DFT results

Ti2AuCu in P4mm, No. 99
functional: DFT (PBEsol)
elastic stiffness constant C13: 126.4 GPa
elastic stiffness constant C33: 228.3 GPa
elastic stiffness constant C44: 97.31 GPa
polycrystalline Poisson's ratio ν (Hill average): 0.303
longitudinal wave velocity of the polycrystalline aggregate: 5.039 km s⁻¹
polycrystalline transverse sound velocity: 2.679 km s⁻¹

In2GaAl3N6 in Cm, No. 8, neutral vacancy on the nitrogen sublattice (site 3 of 6), 36-atom cell
functional: DFT (PBEsol)
remark: doubtful
total magnetic moment per cell: 0.331 μB
largest atomic spin magnetic moment: 0.035 μB

In2NAs in Pmn21, No. 31
functional: SevenNet-l3i5 (machine-learned potential)
formation energy per atom: 0.1 eV atom⁻¹

ordered Hf0.75Ti0.25S2 in P-3m1, No. 164, 2D sheet, 1 layer
functional: HSE06 hybrid DFT
EA: 5.2 eV